Computed values

CrSiO3 [Pmma] was studied in r2SCAN+rVV10 (remark: not the ground state), where its crystal density equals 3.568 g/cm³, its avg. NN distance rNN equals 1.701 angstrom, its lattice parameter a equals 9.369 angstrom, its cell parameter along the b axis equals 2.893 angstrom, its cell length c equals 4.399 angstrom and its mean bond length between the Cr site and its 4 nearest neighbours equals 1.985 angstrom.